Simulation summary

## adsorbed N atom on NH-precovered Rh(111), NH precoverage 6.0 × 10¹⁴ cm⁻², 1.01 nm² surface supercell
rev-vdW-DF2 results
remark: the layer rearranges into a higher form than its reference, and a lower one may exist
shortest N–Rh bond length between adsorbate and surface: 1.88 Å

## Si(100)-(2×1), with one F on each dimer atom, etch step (*Si)SiF3 + Cl2(g) → *SiCl + SiClF3(g) (Cl2 breaking the last Si-Si back bond; once the site has reacted with 2 F2), 1.18 nm² cell
HSE06-D3(BJ)//r2SCAN+rVV10 results
remark: not checked against measurements; may include the relief of strain in an etched pit
reaction energy ΔEr (free reactants → free products): -3.08 eV

## TS3 for Si–O bond cleavage in SiF3-OSi(OH)3 (SiO2 cluster model) by aqueous NH2O⁻, 3 further explicit waters, etchant at 1 mol/L, associative path; at this point: H transfer
B3LYP-D4/C-PCM results
Si–O distance to the leaving group: 1.737 Å
modulus of the imaginary frequency ωi: 876 cm^-1

## e + NiCl2(PH3) → Cl + NiCl(PH3)+ + 2e (dissociative ionization, gas phase)
CCSD(T)//ωB97X-D3(BJ) results
remark: not checked against measurements
Eth (thermochemical, 0 K): 11.26 eV

## adsorbate-free Mo(110), surface Mo atom (bonded to H and 10 Mo; level with the adsorbate-free surface's top heavy atom) beside reacted AlHMe2 (split into CH3Al (on Mo), H (on Mo) and CH3 (on Mo)), θ = 0.89 nm⁻²
r2SCAN ΔSCF on r2SCAN+rVV10 geometries results
remark: its lab check passed, but had no case like this; other products may be lower
Mo 3d5/2 core-level binding energy relative to EF (calibrated against one experimental peak): 227.75 eV
binding energy offset of the molybdenum 3d5/2 photoemission peak from the substrate's own peak: -0.14 eV
ΔBE_initial(Mo 3d5/2) vs. substrate peak: -0.01 eV
core-hole screening contribution to the Mo 3d5/2 BE shift relative to the substrate signal: -0.13 eV

## Au, vacancy-assisted diffusion of substitutional aluminum on gold sites, path: the lowest for long-range travel
GGA-PBEsol results
migration barrier: 0.46 eV

## atomic F adsorbed on Si-terminated TaSi2(10-12)
detailed balance with unit sticking on optB88-vdW//rev-vdW-DF2 results
remark: the same calculation in rev-vdW-DF2 missed its lab check on binding energies
log10 of the rate constant for desorption in s⁻¹ at 200 °C: -39.1
log10 of the rate constant for desorption in s⁻¹ at 300 °C: -29.8
log10 of the rate constant for desorption in s⁻¹ at 400 °C: -23.2

## amorphous InGaZnO4, O atom (bonded to 1 In, 1 Ga and 1 Zn; to 2 In, 1 Ga and 1 Zn without the defect; 3.44 Å from the defect) at interstitial H (charge -1; as a hydroxyl; nearest metals Zn at 2.6 Å, Ga at 2.7 Å, In at 2.7 Å, Zn at 2.8 Å and Ga at 2.8 Å)
HSE06 on r2SCAN geometries results
remark: such values missed their lab check; a learned potential made the glass; metals trap two of the electrons, and in HSE06 such forms are almost never as stable as charge +1
C_Q (e²qQ/h) of ¹⁷O: 4.62 MHz

## gaseous CrOCl2, name: dichlorooxochromium
binary-encounter-Bethe (BEB) theory on Hartree-Fock orbitals with an ωB97M-V threshold results
remark: not checked against measurements; its ionization threshold is unsure; Hartree-Fock's electronic state may differ from DFT's
σ_ion (total, electron impact, 12 eV): 0.114 Å²
σ_ion (total, electron impact, 15 eV): 1.10 Å²
σ_ion (total, electron impact, 20 eV): 3.35 Å²
σ_ion (total, electron impact, 30 eV): 6.54 Å²
σ_ion (total, electron impact, 50 eV): 9.27 Å²
σ_ion (total, electron impact, 70 eV): 9.94 Å²

## W-doped polar orthorhombic (Pca2_1) Hf0.5Zr0.5O2 with W on 12.5% of the cation sites and compensating vacancies on 6.25% of the cation sites, cell and ions relaxed to zero stress, single Zr14Hf12W4O64 SQS cell, single-domain state, 1 along the long axis, 3 along P measured from the fluorite phase
GGA-PBEsol results
remark: not checked against measurements; the polar phase is strongly distorted; uncertain, as one strain is very soft
piezoelectric strain coefficient d31: -6.4 pm/V
piezoelectric strain coefficient d32: 0.3 pm/V
piezoelectric strain coefficient d15: -6.8 pm/V
piezoelectric strain coefficient d24: 3.9 pm/V

## wurtzite-type AlN with B substituting 25% of the cations in c-axis-oriented columns, stress: 0, cell: Al36B12N48, polarization reversal path: lowest found without constraints, formula units switched: 48
HSE06 on r2SCAN+rVV10 geometries results
calculated VBM–CBM gap (at the transition state): 4.97 eV

## SiH2CH3 adsorbed on Co(0001)
r2SCAN+rVV10//rev-vdW-DF2 results
remark: the same calculation in rev-vdW-DF2 missed its lab check
E_form (ref. CH4(g), SiH4(g), H2(g)): -1.52 eV